trigonal MgHfBi₂ in P-3m1 / DFT (r2SCAN) / average volume per atom: 27.2 Å3/atom
monoclinic ScHf₅O₁₁(OH) in P2₁/c / hybrid DFT (HSE06) / calculated band gap E_g: 5.59 eV
hexagonal ditungsten nitride (W₂N) in P6₃/mmc / DFT (r2SCAN) / average volume per atom: 12.2 Å3/atom
rhombohedral CoHfO₃ in R-3, neutral O-site vacancy, O-rich / r2SCAN+U / formation energy: 6.74 eV
K4Ag2Se in I-42d / r2SCAN+rVV10 / volumetric mass density: 3.07 g cm⁻³ / energy above the lowest-energy combination of other phases: 161 meV per atom / crystal binding energy relative to isolated atoms: 2.21 eV per atom
tetragonal CsCuZnTe₂ in I-4m2 / DFT (r2SCAN) (remark: with spin-orbit coupling) / energy above the lowest-energy combination of other phases: 31 meV per atom
rhombohedral Al₁₆Sb₁₉ in R3, (10-11) slab / r2SCAN+rVV10 (remark: may be polar) / surface energy γ: 0.75 J/m2
monoclinic SiPSe in P2₁ / r2SCAN+rVV10 / heat of formation: -0.30 eV per atom
orthorhombic rubidium perrhenate (RbReO₄) in Pbcn / r2SCAN+rVV10 / modulus of rigidity: 8 GPa / Young's modulus E: 21 GPa
B1 zinc(II) oxide / r2SCANh / calculated band gap E_g: 2.54 eV; vs measured: ZnO (hexagonal): band gap 3.2 eV (300 K, direct)
monoclinic BaSr₂As₂S₆ in Cc / optB86b-vdW / heat of formation: -1.35 eV per atom
monoclinic Ag₄PbHgZn₄(AsO₄)₆ in C2 / DFT (r2SCAN) / volumetric mass density: 6.36 g cm⁻³ / energy above the lowest-energy combination of other phases: 7 meV per atom / crystal binding energy relative to isolated atoms: 3.85 eV per atom